Simulation summary

- SrHOF (P63mc): r2SCAN energy of formation -2.78 eV/atom
- C3SiW8 (R-3m, no. 166): AM05 (remark: doubtful: it includes the strain energy of another functional's geometry) energy of formation 0.28 eV/atom
- Ag2CuGa3Y3 (P-62m, no. 189): r2SCAN energy of formation -0.52 eV/atom
- Hg6Cu (R-3m): PET-MAD-S 1.6 (machine-learned potential) energy of formation 0.13 eV/atom
- NbPt2Ta3W2 (Pmm2, no. 25): PBEsol energy of formation -0.30 eV/atom
- Ag2Cu2Rh3 (I4mm, no. 107): PBEsol energy of formation 0.14 eV/atom
- W2MoO6 (P-31m): LDA (remark: doubtful: it includes the strain energy of another functional's geometry) energy of formation -2.23 eV/atom
- InNiSn (F-43m, no. 216): r2SCAN energy of formation -0.21 eV/atom
- Cd3PbSeTe3 (P3m1): PBEsol+D3(BJ) (remark: doubtful: it includes the strain energy of another functional's geometry) energy of formation -0.21 eV/atom
- AgLa2Pd2 (Cmmm, no. 65): MACE-MPA-0 (machine-learned potential) energy of formation -0.71 eV/atom
- Hf2NTi2 (Cmmm, no. 65): PET-OMat-S (machine-learned potential) energy of formation -0.75 eV/atom
- tin carbide (R3m, no. 160): r²SCAN+SOC energy of formation 0.70 eV/atom
- Bi9S2Se4 (P-1, no. 2): BEEF-vdW (remark: doubtful: it includes the strain energy of another functional's geometry) energy of formation -0.19 eV/atom
- LiNaRaSnTe4 (I-4, no. 82): PBEsol energy of formation -0.85 eV/atom
- MgSi12, 2D form: PBEsol energy of formation 0.62 eV/atom
- stannite Cu2HgGeS4 (I-42m): HSE06 energy of formation -0.41 eV/atom